First-principles data

Sb4S3SeTe2 (space group Pm, No. 6) was studied in PET-OMat-S+D3(BJ) (machine-learned potential), where its lowest zone-center optical phonon frequency (negative if imaginary) equals 33.65 cm^-1. Within PET-OMat-S (machine-learned potential), TiNiSi2 (titanium nickel silicide) (space group Pmmn, No. 59) is found to have a lowest zone-center optical phonon frequency (negative if imaginary) of 128.2 cm^-1.